Computed values

With revTPSS, we obtain for PrRu4P12 in Im-3 a c33 of 310 GPa, a c44 of 103 GPa and a c66 of 103 GPa.